Simulation summary

Compound	Space group	Method	Shear modulus [GPa]	Young's modulus [GPa]	experimental value
CaLa₂CeN₄	C2/m	DFT-r2SCAN	62	160	-
AlTiO₃	C2	r²SCAN+U	105	272	-
RbSbSiO₅	Pna2₁	DFT-r2SCAN	63	156	-
Bi2GaO5	C2/c	DFT-r2SCAN	34	91	-
GeW₁₈O₃₈	P3	r²SCAN+U	137	343	-
ZrNbAl6	P4/mmm	DFT-r2SCAN	105	245	-
NiBe₃	P2₁/m	DFT-r2SCAN	72	188	-
Ag₂AuSn₅P₆	I4̄2m	DFT-r2SCAN	30	78	-
Ba₃ZnTe₂S₃	P6₃/m	r²SCAN+rVV10	14	36	-
Cu3Ge	I4/mmm	DFT-r2SCAN	49	133	-
W2CuGaAl4	P42/mcm	DFT-r2SCAN	114	279	-
CdBe₄Te₅	I4̄m2	r²SCAN+rVV10	32	81	-
B2 ScCu	Pm3̄m	DFT-r2SCAN	45	116	-
Ba₃Cu₂₆O₁₆	R32	r²SCAN+U	6	16	-
ScTi2Os3	P4/mmm	DFT-PBEsol	116	299	-
yttrium hexaboride	Pm3̄m	DFT-r2SCAN	86	223	Young's modulus 383 GPa